Calculated properties

| Crystal | Symmetry | Case | Method | Remark | Result |
|---|---|---|---|---|---|
| ordered Mg0.75Zn0.25Se0.75Te0.25 | Pmm2 | - | HSE06 | - | theoretical band gap Eg 2.54 eV |
| Al3AgBa | I4mm | neutral vacant Ba site, 25-atom supercell, elemental reference states | HSE06 | doubtful: it includes the strain energy of another functional's geometry | formation energy 3.41 eV |
| RhFeBaAs2 | I-4m2 | (100) surface plane, 4.0 Å thick | mTASK | doubtful | density of electronic states g(E) within roughly 0.2 eV on either side of the Fermi level 0.233 states/eV per atom; spin polarization near the Fermi level 75.11 % |
| GaAlSeS | P-3m1 | - | r2SCAN | - | direction-averaged hole mass mh (harmonic mean) 0.539 m0 |
| Zr6HfC2N5 | Imm2 | - | PBEsol | - | density of electronic states g(E) within roughly 0.4 eV on either side of the Fermi level 0.275 states/eV per atom |
| Nb3AsP2 | Fdd2 | (100) surface plane, 5.9 Å thick | r2SCAN | doubtful | vacuum work function 3.79 eV |
| Al5Ni3Ru2 | Cmmm | - | PBEsol | - | density of electronic states g(E) within roughly 0.2 eV on either side of the Fermi level 0.473 states/eV per atom |
| Al3PtY3Si2 | P-62m | (10-10) surface plane, 5.9 Å thick | HSE06 | - | density of electronic states g(E) within roughly 0.2 eV on either side of the Fermi level 0.258 states/eV per atom |
| LaYSbBi | R3m | - | SevenNet-l3i5 (machine-learned potential) | - | single-crystal elastic constant C44 39.57 GPa; Voigt-Reuss-Hill Poisson ratio ν_VRH 0.304 |
| NbRu3Ni2Al4 | Amm2 | neutral Al vacancy (next to 6 Al, 2 Ni and 6 Ru), 40-atom cell, from the pure elements | PBEsol | - | formation energy 3.36 eV |
| Yb2Pd2In | P4/mbm | Cd substituting for In, 1 in 6 | HSE06 | doubtful | density of electronic states g(E) within roughly 0.4 eV on either side of the Fermi level 0.380 states/eV per atom |
| Nb2Co | - | (101) film, about 10 Å thick, with Fe for the outermost Co | SG4 | - | vacuum work function 4.11 eV |
| VCa2O4 | - | (010) slab, roughly 14 angstroms thick, using the ordered phase's crystallographic axes, outermost calcium atoms replaced by magnesium | HSE12s | - | electron affinity (EA) 2.79 eV |
| rock-salt ThC | Fm-3m | O incorporated on the C sublattice, substituted fraction x = 1/16 | r2SCAN | - | unit cell dimension a 5.355 Å; average nearest-neighbor distance at the 6-coordinate dopant site 2.707 Å; lattice volume change on a per-atom basis -0.387 % |
| Ca3Ag2Zn | P4/mmm | (101) surface, 6.9 Å film | r2SCAN+SOC | doubtful: it includes the strain energy of another functional's geometry | surface energy 0.84 J/m² |
| LiCeCu2P2 | P-3m1 | (11-20) surface, 4.0 Å film | PBEsol | doubtful | density of electronic states g(E) within roughly 0.2 eV on either side of the Fermi level 1.456 states/eV per atom |
| Mg6S5Se | R3 | - | MACE-MPA-0 (machine-learned potential) | - | Hill shear modulus 17.65 GPa; aggregate Young's modulus Y (VRH) 47.55 GPa; single-crystal elastic constant C11 77.39 GPa; single-crystal elastic constant C12 45.20 GPa; single-crystal elastic constant C13 37.74 GPa; single-crystal elastic constant C33 72.00 GPa |
| B3P2N | Cmcm | - | GFN1-xTB (tight binding) | - | V/N 13.1 Å³/atom |
| LaRhIn | P31m | neutral La-on-In antisite, 27-atom cell | HSE06 | - | density of electronic states g(E) within roughly 0.4 eV on either side of the Fermi level 0.582 states/eV per atom |
| AgIrCa2C | P4/mmm | Pb incorporated on the Ag sublattice, substituted fraction x = 1/6 | HSE06 | - | energy of substitution -0.36 eV |
| IrKS2 | R3m | (11-20) surface plane, 12.9 Å thick | r2SCAN | - | electron affinity (EA) 2.84 eV |
| Mg3SiO | Imma | - | r2SCAN | - | unit cell dimension a 5.900 Å; unit-cell edge length b 8.345 Å; unit-cell edge length c 5.915 Å; density 2.668 g/cm^3; mean nearest-neighbour (NN) spacing 2.239 Å; average distance from O to its 6 nearest neighbors 2.090 Å |
| bridgmanite (MgSiO3) | Pnma | In incorporated on the Mg sublattice, substituted fraction x = 1/8 | HSE06 | - | unit cell dimension a 4.957 Å; unit-cell edge length b 6.951 Å; unit-cell edge length c 4.834 Å; average nearest-neighbor distance at the 8-coordinate dopant site 2.362 Å; lattice volume change on a per-atom basis 3.030 % |
| Zn6Mn6Ba6Se17S | Cm | - | PBEsol | not the ground state | maximum spin magnetic moment on a single atom 4.425 μB |